Simulation summary

Ca2Ni5Ga4 (Fmmm)
functional: r2SCAN
plasma frequency: 3.42 eV
rms Fermi velocity: 4.04 ×10⁵ m/s
resistivity times mean free path: 19.0 ×10⁻¹⁶ Ω m²
lowest plasma frequency: 2.33 eV
highest plasma frequency: 4.72 eV
resistivity times mean free path along best axis: 10.9 ×10⁻¹⁶ Ω m²

CaHfZrIr2 (I-4m2), Mössbauer signal from 193Ir nuclei
functional: r2SCAN
isomer shift against Ir metal (Ir): 2.72 mm/s

TmIrSn (P-62m)
functional: r2SCAN
states at Fermi level with spin-orbit coupling: 0.58 per eV per atom

Fr2PtS2 (Immm)
functional: r2SCAN+rVV10
electron density of states mass: 4.3 m_e
effective density of conduction states at 300 K: 2.2e+20 per cm³
distance to the next conduction band: 1.21 eV
hole mass: 1.0 m_e
hole density of states mass: 1.0 m_e
effective density of valence states at 300 K: 2.5e+19 per cm³

K3YIr2O9 (P6_3/mmc)
functional: r2SCAN
electron effective mass: 2.20 m_e

SrCoWO6 (C2)
functional: r2SCAN+U shifted to the HSE06 gap
refractive index at long wavelengths: 2.22
electronic permittivity: 4.93
refractive index at 589 nm: 2.35
birefringence at long wavelengths: 0.249
birefringence at 589 nm: 0.326
Abbe number: 11

Li3AuS2 (Ibam)
functional: r2SCAN
elastic constant (C11): 65.1 GPa
elastic constant (C12): 36.3 GPa
elastic constant (C13): 25.2 GPa
elastic constant (C22): 64.3 GPa
elastic constant (C23): 27.0 GPa
elastic constant (C33): 72.4 GPa

Cs2ReCl6 (Fm-3m)
functional: r2SCAN+rVV10
electron density of states mass: 3.4 m_e
effective density of conduction states at 300 K: 1.6e+20 per cm³
distance to the next conduction band of its spin: 0.09 eV
hole mass: 3.0 m_e
hole density of states mass: 3.9 m_e
effective density of valence states at 300 K: 1.9e+20 per cm³